{"formula": "VTi2SSe5", "sg": "P3m1, #156", "case": "+3% shear strain between [11-20] and [1-100]", "xc": "rev-vdW-DF2", "mean nearest-neighbor separation [Å]": 2.491, "shortest bond length from S to its first coordination sphere [Å]": 2.362, "longest center-to-vertex distance in the S coordination polyhedron [Å]": 2.387}
{"formula": "Ga2AgCuMn4", "sg": "Pm, #6", "case": "on the lattice of V4CuAgGa2", "xc": "r2SCAN", "mean nearest-neighbor separation [Å]": 2.586, "⟨d⟩ from the Mn site to its 14 NNs [Å]": 2.787}
{"formula": "hexagonal GaInO3", "sg": "P63/mmc, #194", "case": "on the lattice of InAlO3", "xc": "PBEsol", "mean nearest-neighbor separation [Å]": 1.954, "⟨d⟩ from the Ga site to its 5 NNs [Å]": 1.900}
{"formula": "Sc2GeSe", "sg": "Cmcm, #63", "case": "on the lattice of Sc2SiSe", "xc": "r2SCAN", "mean nearest-neighbor separation [Å]": 2.692, "⟨d⟩ from the Ge site to its 9 NNs [Å]": 2.777}